DFT results

NbZr<sub>3</sub>C<sub>2</sub>N<sub>2</sub> [Cmmm] by PBEsol+DMFT → largest screened d-shell local moment in the paramagnetic phase 0.094 μB, largest equal-time local magnetic moment of any d shell 1.643 μB, quasiparticle mass renormalization 1.034
LaScPd2 [P4/mmm] by PBEsol+DMFT → largest screened d-shell local moment in the paramagnetic phase 0.018 μB, largest equal-time local magnetic moment of any d shell 0.729 μB, quasiparticle mass renormalization 1.005
ScRhZn<sub>4</sub> [F-43m], -1.2% uniaxial strain along [001] by PBEsol+DMFT → largest screened d-shell local moment in the paramagnetic phase 0.002 μB, largest equal-time local magnetic moment of any d shell 1.110 μB
TiNb<sub>2</sub> [Cmmm] by PBEsol+DMFT → largest screened d-shell local moment in the paramagnetic phase 0.239 μB, largest equal-time local magnetic moment of any d shell 1.777 μB, quasiparticle mass renormalization 1.170
RuAgZn<sub>2</sub> [Fm-3m] by PBEsol+DMFT → largest screened d-shell local moment in the paramagnetic phase 0.114 μB, largest equal-time local magnetic moment of any d shell 1.331 μB, quasiparticle mass renormalization 1.192
ordered LaNiAs<sub>0.5</sub>P<sub>0.5</sub> [P-6m2] by PBEsol+DMFT → largest screened d-shell local moment in the paramagnetic phase 0.047 μB, largest equal-time local magnetic moment of any d shell 0.999 μB, quasiparticle mass renormalization 1.138
Ti<sub>3</sub>CrN<sub>4</sub> [Pm-3m] by PBEsol+DMFT → largest screened d-shell local moment in the paramagnetic phase 2.297 μB, largest equal-time local magnetic moment of any d shell 2.753 μB
HfIrPtNi [Pmmm] by PBEsol+DMFT → largest screened d-shell local moment in the paramagnetic phase 0.223 μB, largest equal-time local magnetic moment of any d shell 1.054 μB, quasiparticle mass renormalization 1.414
AgNi3Al4 [Cmmm] by PBEsol+DMFT → largest screened d-shell local moment in the paramagnetic phase 0.041 μB, largest equal-time local magnetic moment of any d shell 0.931 μB, quasiparticle mass renormalization 1.117
CoAlGe [P4/nmm], -1% biaxial strain in the (110) plane by PBEsol+DMFT → largest screened d-shell local moment in the paramagnetic phase 0.257 μB, largest equal-time local magnetic moment of any d shell 1.349 μB, quasiparticle mass renormalization 1.454
TiNiGa [I4mm] by PBEsol+DMFT → largest screened d-shell local moment in the paramagnetic phase 0.280 μB, largest equal-time local magnetic moment of any d shell 1.648 μB, quasiparticle mass renormalization 1.310
Zr<sub>2</sub>TiAu [P4/mmm], -0.8% biaxial strain in the (100) plane by PBEsol+DMFT → largest screened d-shell local moment in the paramagnetic phase 0.124 μB, largest equal-time local magnetic moment of any d shell 1.639 μB, quasiparticle mass renormalization 1.045
Zr<sub>2</sub>PtNiGe<sub>2</sub> [P-4m2] by PBEsol+DMFT → largest screened d-shell local moment in the paramagnetic phase 0.000 μB, largest equal-time local magnetic moment of any d shell 1.021 μB
TiMoSTe<sub>3</sub> [Cm] by PBEsol+DMFT → largest screened d-shell local moment in the paramagnetic phase 0.112 μB, largest equal-time local magnetic moment of any d shell 1.786 μB
NiAg<sub>2</sub>In [I4/mmm] by PBEsol+DMFT → largest screened d-shell local moment in the paramagnetic phase 0.135 μB, largest equal-time local magnetic moment of any d shell 0.952 μB, quasiparticle mass renormalization 1.402
HfCo<sub>2</sub>In [Fm-3m] by PBEsol+DMFT → largest screened d-shell local moment in the paramagnetic phase 0.476 μB, largest equal-time local magnetic moment of any d shell 1.462 μB, quasiparticle mass renormalization 1.987